Simulation summary

a-InGaO (In:Ga = 1:1), In atom (bonded to 5 O at 2.12 to 2.26 Å), undefected host, quenched structure no. 5 | r²SCAN with semicore states (remark: such values missed their lab check, which had only other elements; a learned potential made the glass; the sign means little, as η is near 1) | quadrupole coupling C_Q of ¹¹⁵In 272 MHz
Si₂Cl₆ on hydroxylated wz-ZnO(0001) with 5.6 nm⁻² bridging OH, coverage 0.92 per nm², reacted: split into Si2Cl5 (on O) and Cl (on Zn), 1 Si-Cl bond opened | RPBE-D3//r²SCAN+rVV10 (remark: not checked against measurements; the slab has an unscreened polarization field; other products may be lower) | reactive adsorption energy from the gas (negative if exothermic) -3.47 eV
decomposition of SiH₄* to SiH₃* + H* over silicon-terminated tetragonal MoSi₂(112) with preadsorbed fluorine (9.7 atoms/nm²), in-plane cell area 1.24 nm² | optB88-vdW//rev-vdW-DF2 (remark: the same calculation in rev-vdW-DF2 missed its lab check on clean surfaces' barriers; the surface itself rearranges; the barrier may be too high, as the path starts above the reactants' lowest state; the layer rearranges into a higher form than its reference, and a lower one may exist; may include a further rebuilding of the surface) | activation barrier from the adsorbed reactant 1.07 eV | reverse activation barrier from the separately adsorbed products 0.94 eV
α-quartz silicon dioxide (P3₂21), complex formed by a H interstitial and a Si vacancy defect, net magnetization 1 μB (q = -2), 0 μB (q = -3), metastable geometry for q = -3 | HISS (remark: one charge is never the lowest (negative U); an unsure charge correction; such values missed their lab check) | relaxation energy (charge -2, from the geometry of charge -3) 1.79 eV | relaxation energy (charge -3, from the geometry of charge -2) 2.67 eV
silicon (Fd3̄m), O substituting for Si at the (111) coherent twin boundary, in the q = 0 charge state | DFT-r2SCAN (remark: not checked against measurements) | segregation energy (on the site nearest the fault plane, negative if bound) 0.026 eV | segregation energy (on the lowest site near the fault, negative if bound) -0.042 eV | change in the fault energy per 1% of sites (estimated for a dilute random solution) -1.0 mJ/m²
rhodium metal (Fm3̄m), unsupported (100) film with a thickness of 1.14 nm, made, thickness: 6 atomic layers, adsorbate: Cl (ordered, top side only), coverage: 6.9 atoms/nm² | DFT-r2SCAN (remark: not checked against measurements; magnetic here, unlike the bulk, perhaps spuriously) | adsorption energy per Cl atom (against ½ Cl2, negative if bound, without zero-point energy) -2.24 eV
hydroxylated monoclinic HfO2(-111), with 2.3 terminal OH and 2.3 bridging OH per nm², C atom (bonded to 3 H and C; 1.6 Å above the adsorbate-free surface's top heavy atom) of intact adsorbed Hf(NEt2)4, coverage 0.57 per nm² | r²SCAN on r²SCAN+rVV10 geometries (remark: at best metastable, as a reacted form is lower) | Bader charge of C (ground state) 0.07 e | Bader charge of C (with the core hole, counting its charge) -1.10 e | adsorbate's gain of Bader electrons with the core hole (which overstates the charge transfer) 0.10
zirconium mononitride (Fm3̄m), under hydrostatic tension | DFT-r2SCAN (remark: not checked against measurements; approximate; only a few wavevectors were tested) | true stress at the first instability (by a soft phonon) 33.7 GPa | engineering mean linear strain at the first instability 6.8 %